Formula  Symmetry  Functional  Surface energy [J/m²]
orthorhombic Ta$_8$MoGa$_2$Sn(1 1 0) surface  Cccm, no. 66  GGA-PBEsol  2.35
hexagonal ScTi$_2$B$_6$(10$\bar{1}$1) surface  P6/mmm, no. 191  r²SCAN  3.55